Computed values

compound  symmetry  case  method  remark  result
VTe2  P-3m1  -  DFT (PBE)  without LO-TO splitting  highest optical phonon frequency at Γ 282 cm^-1
Sb4SeTe5  Cm  at 2 GPa  PET-MAD-S 1.6+D3(BJ) (machine-learned potential)  -  V/N 30 Å3/atom
CuAu-ordered InGaSb₂  -  -  DFT-LDA  -  V/N 30 Å3/atom
tetragonal Pb₃MgO₄  P4/mmm, No. 123  -  rVV10  -  V/N 17 Å3/atom